Computed values

Within r2SCAN meta-GGA, Pt2SrGeSi (P4/nmm) is found to have an interband part of Im ε(ω) at a photon energy of 0.5 eV of 54, an interband part of Im ε(ω) at a photon energy of 0.75 eV of 47, an interband part of Im ε(ω) at a photon energy of 1 eV of 31, an interband part of Im ε(ω) at a photon energy of 1.25 eV of 29, an interband part of Im ε(ω) at a photon energy of 1.5 eV of 20 and an interband part of Im ε(ω) at a photon energy of 2 eV of 12.